DFT results

As measured, Cu2O (Pn-3m) has an ionisation energy of 5.15 eV (photoemission threshold). DFT-HSE06 predicts that the (110) surface of Cu2O in Cmcm (ending in Cu over O, from the bulk band edges) has an E_vac − E_VBM of 6.59 eV. DFT-HSE06 gives the (40-1) face of Li2 Nb4 O11 in C2/m, monoclinic (O termination above Li (out of LiO), a half-occupied layer of Nb, 2 O, O (out of LiO) and Nb, from the bulk band edges) an E_vac − E_VBM of 8.26 eV. DFT-r2SCAN gives the (010) face of Ba1 Be1 F1 O4 P1 in Cc, monoclinic (O termination above O, from the bulk band edges) an E_vac − E_VBM of 7.65 eV. DFT-HSE06 gives the (021) face of O5 S1 Ti1 in C2/c, monoclinic (a half-occupied layer of O termination above S, 2 O (out of O2S), a half-occupied layer of O, O, Ti (out of TiO) and TiO2, from the bulk band edges) an E_vac − E_VBM of 10.08 eV. r²SCAN+rVV10 predicts that the (110) face of Mg2 Se1 Te1 in I-42d, tetragonal (Mg termination above TeSe, from the bulk band edges) has an E_vac − E_VBM of 6.22 eV. DFT-HSE06 predicts that the (011) surface of MgB2C2 in Pnnm (ending in C over B, from the bulk band edges) has an E_vac − E_VBM of 4.05 eV. DFT-HSE06 gives the (010) face of La2 O2 S3 Sn1 in Pnma, orthorhombic (a half-occupied layer of SnS termination above S, from the bulk band edges) an E_vac − E_VBM of 6.34 eV. DFT-HSE06 gives the (010) surface of Ba2HoInSe5 in Cmc21 (ending in Se over InSe, from the bulk band edges) (remark: 4f levels left out) an E_vac − E_VBM of 6.28 eV. DFT-HSE06 gives the (10-14) surface of Ba3ZnO4 in R-3c (ending in Ba over O, from the bulk band edges) an E_vac − E_VBM of 3.12 eV. DFT-r2SCAN predicts that the (110) face of melilite-type Ca2ZnGe2O7 (Ca termination above 2 O, from the bulk band edges) has an E_vac − E_VBM of 6.69 eV. DFT-HSE06 gives the (010) face of Al1 Ga3 N4 in Pm, monoclinic (Ga2N2 termination above GaAlN2, from the bulk band edges) an E_vac − E_VBM of 6.55 eV. DFT-HSE06 predicts that the (010) surface of Na2ZnCl4 in Pnma (ending in half a plane of Na over Cl, from the bulk band edges) has an E_vac − E_VBM of 8.16 eV.